Computed values

With r2SCAN with semicore states, we obtain for a Ga atom (bonded to 4 O at 1.84 to 1.87 Å) in glassy Ga2O3 (pristine, quenched model 1) (remark: such values missed their lab check; a learned potential made the glass; the sign means little, as η is near 1) a ⁷¹Ga quadrupole coupling constant (C_Q) of 14.4 MHz.
With LAK on r2SCAN geometries, we obtain for a Zn atom (neighbours O at 1.92, 1.97 and 2.00 Å; H at 1.65 Å; nearest metal Zn at 2.78 Å; 1.65 Å from the defect) at an O vacancy holding two H (charge 0; as two H on metals; the missing O was bonded to 1 Ga and 2 Zn; nearest metals Ga at 1.8 Å, Zn at 2.0 Å, Zn at 2.8 Å, In at 2.9 Å and Ga at 3.7 Å) in InGaZnO4 in a low-density amorphous state at 4.75 g/cm³ (remark: such values missed their lab check; a learned potential made the glass) a ⁶⁷Zn quadrupole coupling constant (C_Q) of 20.8 MHz and an electric field gradient asymmetry parameter of 0.58.